First-principles data

formula & symmetry & system & functional & remark & surface energy [J/m2] \\
\hline
SnGeO4(010) surface & #65 & 13.1 Å thick film & r2SCAN & doubtful: it includes the strain energy of another functional's geometry & 1.29 \\
wolframite-type ScTaO4(001) surface & #13 & 10.2 Å thick film & PBEsol & - & 1.44 \\
TaAsP(010) surface & #12 & 10.0 Å thick film & r²SCAN+rVV10 & doubtful: it includes the strain energy of another functional's geometry & 2.09 \\
MgCdF4(100) surface & #65 & 10.4 Å thick film & PET-MAD-S 1.6 (machine-learned potential) & - & 0.74 \\